{"compound": "trigonal TaWMoN3", "space_group": "#156", "method": "DFT (PBEsol)", "unit cell dimension a [Å]": 2.880, "c [Å]": 8.552}
{"compound": "TiH", "space_group": "Fm-3m", "system": "neutral H vacancy, 54-atom cell, H-rich", "method": "r2SCAN meta-GGA", "E_form [eV]": 0.76}
{"compound": "trigonal NbSi2C3", "space_group": "#156", "method": "DFT (PBE)", "remark": "doubtful: it includes the strain energy of another functional's geometry", "formation enthalpy [eV per atom]": 0.01}
{"compound": "fcc Ag(001) surface", "system": "t_film = 4.0 Å", "method": "EAM (force field)", "E_surf [J/m²]": 1.00, "measured": "Ag (Fm-3m): mean surface energy = 1.12 J/m² (solid at melting point)"}